Simulation summary

## ordered Hf0.5Zr0.5O2 (space group Pc), tantalum-vacancy pair (Ta_Hf–V_Hf), polar orthorhombic phase, Hf and Zr in alternate (001) planes, charge -3
r2SCAN results
remark: such values missed their lab check, which had only other elements
initial-state chemical shift of the zirconium 3d binding energy for one atom 2.9 Å from the centre of the defect, referenced to the perfect lattice: -0.58 eV
initial-state chemical shift of the zirconium 3d binding energy for one atom 3.2 Å from the centre of the defect, referenced to the perfect lattice: -0.48 eV
initial-state chemical shift of the hafnium 4f binding energy for one atom 4.1 Å from the centre of the defect, referenced to the perfect lattice: -0.63 eV
initial-state chemical shift of the zirconium 3d binding energy for one atom 4.8 Å from the centre of the defect, referenced to the perfect lattice: -0.72 eV

## baddeleyite (ZrO2), niobium-hydrogen pair (Nb_Zr–H_i), charge 0
r2SCAN results
remark: such values missed their lab check, which had only other elements
initial-state chemical shift of the zirconium 3d binding energy for one atom 2.8 Å from the centre of the defect, referenced to the perfect lattice: 0.12 eV
initial-state chemical shift of the zirconium 3d binding energy for one atom 3.2 Å from the centre of the defect, referenced to the perfect lattice: -0.02 eV
initial-state chemical shift of the zirconium 3d binding energy for one atom 3.5 Å from the centre of the defect, referenced to the perfect lattice: 0.02 eV
initial-state chemical shift of the zirconium 3d binding energy for one atom 3.6 Å from the centre of the defect, referenced to the perfect lattice: 0.11 eV
initial-state chemical shift of the zirconium 3d binding energy for one atom 3.7 Å from the centre of the defect, referenced to the perfect lattice: 0.00 eV
initial-state chemical shift of the zirconium 3d binding energy for one atom 3.8 Å from the centre of the defect, referenced to the perfect lattice: -0.14 eV

## zircon-type ZrSiO4, fluorine-vacancy pair (F_O–V_Zr), charge -1
r2SCAN results
remark: such values missed their lab check, which had only other elements
initial-state chemical shift of the zirconium 3d binding energy for one atom 3.0 Å from the centre of the defect, referenced to the perfect lattice: -0.38 eV
initial-state chemical shift of the zirconium 3d binding energy for one atom 3.5 Å from the centre of the defect, referenced to the perfect lattice: -0.88 eV